When InAl2P3 in Cmc2_1 is calculated with HSE06@PBE, the computed smallest direct gap is 2.646 eV.
We ran HSE06+SOC on an ultrathin sheet of MoS2 and found that its computed smallest direct gap is 2.259 eV.
When SbGaAl2N4 in Pm is calculated with r²SCAN, the computed smallest direct gap is 1.497 eV.
We ran GGA-PBEsol on InAlO3 in R3c and found that its computed smallest direct gap is 2.450 eV.
When thortveitite-type In2Si2O7 is calculated with GW (G0W0@PBE), the computed smallest direct gap is 4.671 eV.
When zinc-blende MgO is calculated with GW (G0W0@PBE), the computed smallest direct gap is 5.764 eV. In experiments on MgO (Fm-3m), the band gap is 7.8 eV (direct).
When an ultrathin sheet of ordered W0.5Mo0.5S1.5Se0.5 (in-plane uniaxial ε = -0.8%, ⊥ shortest lattice translation) is calculated with GLLB-SC, the computed smallest direct gap is 2.296 eV.
We ran HSE06@PBE on an ultrathin sheet of CdH2O2 and found that its computed smallest direct gap is 3.902 eV.
When ordered In0.5Ga0.5S in R3m (constrained to the InGaSe2 lattice) is calculated with HSE06@PBE, the computed smallest direct gap is 1.021 eV.
We ran GGA-PBEsol on CdZn2Te3 in P3m1 and found that its computed smallest direct gap is 0.824 eV.
We ran HSE06@PBE on Cd3ZnS4 in P3m1 (+2.4% biaxial strain in the (0001) plane) and found that its computed smallest direct gap is 2.377 eV.
When ScIn2GaN4 in P3m1 (+2.4% biaxial strain in the (0001) plane) is calculated with GW (G0W0@PBEsol), the computed smallest direct gap is 1.299 eV.
When an ultrathin sheet of AlSe (constrained to the GaSe lattice) is calculated with PBE0@PBE, the computed smallest direct gap is 4.065 eV.
When CuPt-ordered Ga0.5Al0.5As (under uniaxial strain of -0.75% in the [0001] direction) is calculated with PBEsol0 (remark: doubtful: the k-mesh, or the interpolation on it, may be too coarse), the computed smallest direct gap is 2.196 eV.
We ran HSE on Mn2BiI in P3m1 and found that its computed smallest direct gap is 1.320 eV and its highest spin magnetic moment among all atomic sites is 4.393 μ_B.
We ran HSE06@PBE on Ca2MgH4Sb2O10 in P-1 (on the lattice of Ca2MgH4P2O10) and found that its computed smallest direct gap is 4.540 eV.